Computed values

When the (100) surface of SrPd2Ge2 (I4/mmm) (6.6 Å film) is calculated with DFT-PBEsol, the work function φ is 3.72 eV.
As measured, the (001) surface of Au (Fm-3m) has a work function of 5.47 eV (fcc, single crystal, (001) face). When the (001) surface of Au (Fm-3m) (10.3 Å film) is calculated with DFT-r2SCAN, the work function φ is 5.04 eV.
When the (0001) surface of Mn3Sn (P63/mmc) (4.3 Å film) is calculated with DFT-PBE, the work function φ is 4.30 eV.
In the lab, Fe (γ, Fm-3m) shows a work function of 4.68 eV (photoelectric). We ran DFT-PBE on the (001) surface plane of gamma-Fe (d_slab = 14.0 Å) (remark: not the ground state) and found that its work function φ is 4.72 eV.